Cs3K3HgF8 (R-3m) | HSE06 | calculated least direct gap 5.22 eV | calculated band gap with spin-orbit coupling 5.06 eV | calculated least direct gap with spin-orbit coupling 5.11 eV
Ac3Al2CrO9 (P-3m1, trigonal) | HSE06 | calculated least direct gap 5.05 eV | calculated band gap with spin-orbit coupling 4.83 eV
orthorhombic MnGeN2 | HSE06 | calculated least direct gap 3.18 eV
KMnNpTe3 (P21/m, monoclinic) | HSE06 | calculated least direct gap 1.79 eV